DFT results

Calculations on a sulfur interstitial defect in orthorhombic titanium disilicide (TiSi2) [Cmcm, No. 63] (another low site, S next to 2 Si and 3 Ti, host Si displaced off the lattice sites, 1.13 Å from the nearest ideal Si site) with r²SCAN yield an energy quantum of the softest of the three localised sulfur vibrations with the host held fixed of 39 meV, a ħω_2 of S in the frozen host (ω1 ≤ ω2 ≤ ω3) of 54 meV and an energy of the highest of the three local vibrational modes of S in a frozen host lattice of 56 meV. With HSE06, we obtain for a pair made of arsenic at the nitrogen position and zinc at the gallium position in gallium nitride (GaN) (charge 0, spin 1/2, about Cs symmetry, nucleus: Ga with 4 N at 1.93 to 1.95 Å, 5.0 Å from the atom with the most spin, mean of 2 alike) (remark: the isotropic part lacks core polarization) an A_iso(⁶⁹Ga) of 10.1 MHz and a Ga-69 dipolar hyperfine constant A_dip (A∥ = A_iso + 2A_dip) of 2.03 MHz. With LDA, we obtain for a stack of 6 MoS2 monolayers in AbA/BcB/AbA/BcB/CaC/AbA order from the bottom (sites lettered from the bottom, anions in capitals) (remark: not checked against measurements) a ΔV (electrostatic potential averaged over atomic sites, layer 2 − layer 1, counted from the bottom) of -66.7 mV, a ΔV (electrostatic potential averaged over atomic sites, layer 3 − layer 2, counted from the bottom) of 78.4 mV, a ΔV (electrostatic potential averaged over atomic sites, layer 4 − layer 3, counted from the bottom) of -80.8 mV, a ΔV (electrostatic potential averaged over atomic sites, layer 5 − layer 4, counted from the bottom) of -82.4 mV and a ΔV (electrostatic potential averaged over atomic sites, layer 6 − layer 5, counted from the bottom) of -96.8 mV. With PBEsol, we obtain for one W adatom on the Ti(0001) surface biaxially compressed by 3% (remark: functionals disagree on its spin; the clean slab's structure differs between functionals) a shortest interatomic distance to Ti at the top of the lowest hopping barrier of 2.29 angstrom, a saddle-point height over the outermost atom of the clean surface, lowest-energy hopping path of 1.25 angstrom and a magnitude of the adatom's Hirshfeld spin moment at the transition state of the lowest-barrier hop of 0.00 μ_B.